{"compound": "amorphous In-Ga-Zn oxide (In:Ga:Zn = 2:1:1)", "system": "O atom (neighbours In at 2.09 Å (which has 5 O), In at 2.12 Å (4 O), In at 2.18 Å (6 O), In at 2.53 Å (6 O); 2.87 Å from the defect) at interstitial H (charge -1; as H on metal; nearest metals In at 1.7 Å, Zn at 2.3 Å, Ga at 3.0 Å, In at 3.4 Å and In at 3.4 Å)", "method": "LAK ΔSCF on r2SCAN geometries", "remark": "not checked against measurements; a learned potential made the glass; usually not the lowest form at this charge; without the cell's charged background, about 0.2 eV higher per unit of positive charge", "core-level O 1s binding-energy shift (relative to its element's mean in the defect-free film) [eV]": -0.82}
{"compound": "reaction Ir(Me-amd)* + H* → Ir* + HMe-amd* on Si-terminated IrSi(011) (axes b < a < c)", "system": "HMe-amd: N,N'-dimethylacetamidine, Me-amd: N,N'-dimethylacetamidinate", "method": "r2SCAN+rVV10//rev-vdW-DF2", "remark": "the same calculation in rev-vdW-DF2 missed its lab check; the saddle is only one stage's, and another may be higher; a lower minimum lies just before the saddle; DFT didn't follow the whole path", "activation barrier from the separately adsorbed reactants [eV]": 1.28}
{"compound": "amorphous In-Ga-Zn oxide (In:Ga:Zn = 3:1:1)", "system": "O atom (bonded to 1 In, 1 Ga and 1 Zn; to 2 In and 2 Zn without the defect; 3.49 Å from the defect) at interstitial H (charge -1; as a hydroxyl; nearest metals Zn at 2.5 Å, Ga at 2.5 Å, Zn at 2.5 Å, In at 2.6 Å and In at 2.8 Å)", "method": "r²SCAN", "remark": "not checked against measurements; a learned potential made the glass; it may ionize in a larger cell; metals trap two of the electrons, and in HSE06 such forms are almost never as stable as charge +1; includes a lasting rearrangement of the glass; without the cell's charged background, about 0.2 eV higher per unit of positive charge; with the core hole its sign may differ", "initial-state O 1s binding-energy shift (relative to its element's mean in the defect-free film) [eV]": -0.46, "initial-state O 1s binding-energy shift (relative to the same atom without the defect) [eV]": 0.02}
{"compound": "amorphous In-Ga-Zn oxide (In:Ga:Zn = 1:4:1)", "system": "Ga atom (bonded to 4 O at 1.85 to 1.89 Å), defect-free, quenched sample 2", "method": "LAK on r2SCAN geometries", "remark": "such values missed their lab check; a learned potential made the glass", "quadrupole coupling C_Q of ⁷¹Ga [MHz]": -8.0}
{"compound": "CH3C(C)C(C)CH3(ads) → CH3C(C)C(C)CH2(ads) + H(ads) on the Ru(10-11) surface", "method": "harmonic transition-state theory on RPBE//rev-vdW-DF2", "log10 of the forward rate constant in s⁻¹ (200 °C)": 3.4, "log10 of the forward rate constant in s⁻¹ (300 °C)": 5.0, "log10 of the forward rate constant in s⁻¹ (400 °C)": 6.1, "log10 of the backward rate constant in s⁻¹ (300 °C, per site at unit coverages)": 7.4}
{"compound": "clean (100) surface of TiN", "system": "N atom (bonded to 3 H, and to Ti of the surface) of intact adsorbed NH3, coverage 0.86 per nm²", "method": "PBEsol ΔSCF on r2SCAN+rVV10 geometries", "remark": "not checked against measurements", "core-level N 1s binding-energy shift (relative to N bonded to 3 H in gaseous NH3, after adding the adsorbate-free surface's work function) [eV]": -1.93}
{"compound": "Si3N4/Al0.25Ga0.75N stack with interfaces on the polar Al0.25Ga0.75N faces", "system": "N atom (bonded to 2 Si at 1.69 to 1.70 Å and 1 Ga at 1.92 Å; 1.1 Å into the amorphous Si3N4 from the interface at the metal face (0001) of Al0.25Ga0.75N) in a stack", "method": "HSE", "remark": "one small model of the interface", "intrinsic-atomic-orbital (IAO) charge of N (ground state) [e]": -1.06}
{"compound": "Si2H6 on H-terminated Si(111), all top-layer Si dangling bonds capped by H", "system": "coverage 0.87 per nm², intact", "method": "r2SCAN+rVV10", "vacuum level shift on adsorption [eV]": 0.01}
{"compound": "gaseous Fe(acac)2", "system": "name: bis(acetylacetonato)iron", "method": "r2SCAN-D4//ωB97X-D3(BJ)", "remark": "not checked against measurements; not a one-electron transition, so may not be a spectrum's first strong band", "anion vertical detachment energy [eV]": 0.65}
{"compound": "Ge(110) slab with H atoms on the remaining surface sites", "system": "band of the wag of SiH2 bonded to Ge and Si (one mode per cell) at the reacting site after the step Si2H6(g) → Si2H5* + H* (at two bonded surface atoms (bare Ge and bare Ge)), 1.4 nm² cell", "method": "GGA-PBEsol", "remark": "the product may have lower forms", "harmonic wavenumber [cm-1]": 666}
{"compound": "antiparallel bilayer of SnSe2 on GaSe sliding from AbbA BaC to AbbA CbA stacking", "system": "sites lettered from the bottom, anions in capitals, strained to a common lattice", "method": "r2SCAN+rVV10", "remark": "not checked against measurements", "sliding barrier (out of AbbA CbA stacking) [meV per unit cell]": 16.50, "sliding barrier per area (out of AbbA CbA stacking) [meV/Å²]": 1.333, "sliding barrier (out of AbbA BaC stacking) [meV per unit cell]": 13.86}
{"compound": "gaseous RhCp", "method": "ωB97X-D3(BJ)", "dipole moment [D]": 1.63}
{"compound": "gas-phase DI channel e⁻ + SnF4(CO) → 2e⁻ + SnF3(CO)⁺ + F", "method": "B2GP-PLYP-D3(BJ)//ωB97X-D3(BJ)", "remark": "not checked against measurements", "thermochemical threshold energy at 0 K [eV]": 13.42}
{"compound": "α-aluminum oxide", "system": "Rh interstitial (Rh(i)), net spin 0 μB at charge +3 and 1 μB at charge +2, in a metastable form at charge +3", "method": "r²SCAN", "remark": "such values missed their lab check", "emission width at 0 K (electron capture at charge +3) [eV]": 0.80, "emission width at 0 K (hole capture at charge +2) [eV]": 0.78}
{"compound": "gaseous Sb(SiMe3)2⁺", "system": "singlet, cation of: bis(trimethylsilyl)antimony", "method": "PBE0-D3(BJ)//ωB97X-D3(BJ)", "remark": "a ground state's spin is unsure", "electronic energy of the triplet relative to the singlet [eV]": 0.00}
{"compound": "the gas-phase ligand exchange MoCl4 + SiH2Cl2 → MoHCl3 + SiHCl3", "method": "PBE0-D3(BJ)//ωB97X-D3(BJ) (ωB97X-V for some structures)", "remark": "not checked against measurements", "activation enthalpy at 298 K (from separated reactants, triplet path) [kJ/mol]": 76.5}
{"compound": "amorphous InGaZnO4", "system": "O atom (bonded to 1 Ga and 2 Zn; 3.16 Å from the defect) at interstitial H (charge -1; as a hydroxyl; nearest metals Ga at 2.6 Å, Zn at 2.6 Å, Zn at 2.7 Å, In at 3.0 Å and Ga at 3.2 Å)", "method": "LAK on r2SCAN geometries", "remark": "such values missed their lab check; a learned potential made the glass; it may ionize in a larger cell; metals trap two of the electrons, and in HSE06 such forms are almost never as stable as charge +1; includes a lasting rearrangement of the glass", "quadrupole coupling C_Q of ¹⁷O [MHz]": 4.30}
{"compound": "(110) slab in vacuum with 16 cation layers cleaved from bulk rock-salt MgO (space group Fm-3m)", "system": "bare", "method": "LDA on r2SCAN+rVV10 geometries", "remark": "not checked against measurements", "surface energy (mean of both faces) [J/m²]": 2.55, "energy relative to the bulk rock salt (Fm-3m) phase [meV per cation]": 246.5, "magnitude of the difference between its faces' vacuum levels [eV]": 0.00}
{"compound": "bixbyite In2O3", "space_group": "Ia-3", "system": "Ag on In's site, on the 24d site with 6 O neighbours at a mean 2.19 Å", "method": "DD-RSH-CAM", "remark": "less sure for a partly filled d or f shell; the carriers may be the host's own; a charge may not be stable; the host's gap may be too wide", "transition level above valence band (+2/+1) [eV]": 1.25, "transition level below conduction band (+2/+1) [eV]": 2.42}
{"compound": "fluorinated wurtzite ZnO(0001), with 5.6 bridging F per nm²", "system": "etch step *ZnF + HCl(g) → *ZnF-Cl + H (on 1 F) (HCl splitting its H-Cl bond), at a site with one O that starts bonded to Zn at 1.94, Zn at 2.01, Zn at 2.04 and Zn at 2.05 Å, 1.08 nm² cell", "method": "HSE06-D3(BJ)//r2SCAN+rVV10", "remark": "not checked against measurements; the polar slab has an unscreened field", "reaction energy (from the separated reactants to the product) [eV]": -1.20}
{"compound": "orthorhombic titanium monosilicide (TiSi)", "space_group": "Pnma", "system": "isolated 0.54 nm thick (010) slab, 3 atomic layers, 300 K, current along [001]", "method": "r²SCAN", "remark": "not checked against measurements", "ballistic conductance per width [G₀/nm]": 2.17, "ballistic conductance per cross-sectional area [×10¹⁵ S/m²]": 0.309, "ratio to the bulk's ballistic conductance per area": 1.33, "ratio to the bulk's conductivity (at the same constant relaxation time)": 0.989}
{"compound": "amorphous Si3N4 with 4.3 NH2 and 4.3 NH per nm²", "system": "HfCl4 adsorbed on a full inhibitor layer of trichloro(propyl)silane (bound by Si(nPr)Cl3 + H* → SiC3H7Cl2* + HCl; 2.6 per nm²), 1.16 nm² cell", "method": "rev-vdW-DF2//r2SCAN+rVV10", "remark": "not checked against measurements; one patch of a glass that a learned potential made; the slab has a lower form", "molecular adsorption energy (negative if bound) [eV]": -0.55}
{"compound": "bare molybdenum(110)", "system": "reaction MoCl5 → MoCl4* + Cl* at a full inhibitor layer of acetic acid (bound by AcOH → C2H3O* + O* + ½ H2; 3.9 per nm²), 1.54 nm² cell", "method": "rev-vdW-DF2//r2SCAN+rVV10", "remark": "not checked against measurements; from a constrained structure, not a true saddle", "transition-state energy (relative to the separated reactants) [eV]": -1.92}
{"compound": "ZrB2/o-ZrO2/ZrB2 stack in short circuit ((001)-oriented Pca2_1 film, B-terminated (0001) electrodes)", "system": "8 cation planes thick, AlB2-type ZrB2 strained to fit the film, abrupt single-domain model, polarization counted from cubic fluorite", "method": "r2SCAN+rVV10", "remark": "not checked against measurements", "out-of-plane zero-field polarization of the structure in the film's middle (counted from cubic fluorite) [μC/cm²]": 60.9, "electric displacement field in the film's middle [μC/cm²]": 61.3, "out-of-plane strain in the film's middle (relative to the bulk at the same in-plane lattice) [%]": -0.6, "mean out-of-plane polar cation-anion offset in the bulk [Å]": 0.29}
{"compound": "orthorhombic tantalum(V) nitride", "system": "As interstitial (As(i))", "method": "r2SCAN with HSE06 band edges", "remark": "a lower state may be missing; such peaks were too low in GaN", "emission peak if radiative (hole capture at charge +1) [eV]": 0.70}
{"compound": "aqueous cleavage of the Si-O bond of Si(OH)3-OSO2OH (a cluster model of SiO2 in sulfuric acid) by water", "system": "3 further explicit waters, in pure water, associative path", "method": "LC-ωPBE-D3(BJ)/SMD//B3LYP-D4", "remark": "this method missed its lab check", "Gibbs energy barrier at 25 °C (largest rise from the reactants or any minimum reached first) [kJ/mol]": 35.8, "log10 of the Eyring rate per bond in s⁻¹ (25 °C, in pure water)": 6.5}
{"compound": "an isolated pair of neutral Fe and Cu atoms", "system": "lowest electronic state found", "method": "scalar-relativistic r2SCAN", "energy of the next electron configuration found above the lowest (0.7 Å apart) [eV]": 0.62, "energy of the next electron configuration found above the lowest (0.8 Å apart) [eV]": 0.81, "energy of the next electron configuration found above the lowest (0.9 Å apart) [eV]": 0.69, "energy of the next electron configuration found above the lowest (1 Å apart) [eV]": 0.45, "energy of the next electron configuration found above the lowest (1.1 Å apart) [eV]": 0.37, "energy of the next electron configuration found above the lowest (1.2 Å apart) [eV]": 0.12}
{"compound": "the gas-phase oxidative addition Ir(CH2CHCH2)(CO)3 + NH3 → IrH(CH2CHCH2)(NH2)(CO)3", "method": "PW6B95-D3(BJ)//ωB97X-D3(BJ)", "remark": "the same calculation in ωB97M-V missed its lab check on activation energies", "activation enthalpy at 298 K (from separated reactants, singlet path) [kJ/mol]": 187.8}
{"compound": "orthorhombic zirconium disilicide (ZrSi2)", "space_group": "Cmcm", "system": "Zr vacancy (VZr)", "method": "r2SCAN + transition-state theory with r2SCAN vibrations", "remark": "this method missed its lab check on diffusion in compounds; a lower path may exist", "log10 of the defect's own diffusion coefficient in cm²/s at 300 °C (along a)": -43.2}
{"compound": "substitutional nitrogen impurity (N_O) in an amorphous oxide of In and Zn in the atomic ratio 5:1", "system": "at an O site originally bonded to Zn at 1.87 Å, Zn at 1.91 Å, In at 2.03 Å", "method": "HSE", "remark": "a learned potential made the glass; not checked against measurements, and a related check on crystals missed; the RPA puts such levels lower in energy; one site in one model", "transition level below conduction band (+1/-1) [eV]": 0.05}
{"compound": "MoO(NH3)(OH) adsorbed on Mo/N-terminated β-Mo2N(001)", "method": "rev-vdW-DF2", "remark": "this method missed its lab check", "formation energy (against Mo(s), NH3(g), H2O(g) and H2(g)) [eV]": -3.06}
{"compound": "gas-phase reaction InMe2(OMe) → InMe(OMe) + Me", "method": "r2SCAN-D4//PBE0-D3(BJ)", "remark": "not checked against measurements", "bond dissociation enthalpy at 298 K [kJ/mol]": 231.2}